Simulation summary

compound & symmetry & system & theory & remark & E$_{m}$ in the (001) plane (w/o ZPE) [eV] & energy barrier to diffusion parallel to the (001) plane including zero-point vibrational energy [eV] \\
\hline
Ni2Al3 & P-3m1 & F migration by the interstitial mechanism & r2SCAN & not checked against measurements; the barrier within one plane is at rougher settings; one hop wasn't confirmed by a DFT saddle, so a barrier may be higher; reaching this path from the most stable site may cost more & 1.18 & 1.15 \\